α-quartz silicon dioxide (P3$_2$21), $\mathrm{N_{O}}$–$\mathrm{Mg_{Si}}$, charge +1, spin 1, about C1 symmetry, nucleus: O with 1 N at 1.25 Å and 1 Si at 1.83 Å, 1.25 Å from the atom with the most spin by PBEsol on HSE06 geometries => ¹⁷O isotropic hyperfine coupling constant -13.7 MHz, ¹⁷O dipolar hyperfine coupling T (A∥ = a$_{iso}$ + 2T) 21.3 MHz, ¹⁷O C$_Q$ -10.2 MHz, local spin population from Voronoi analysis 0.490 electrons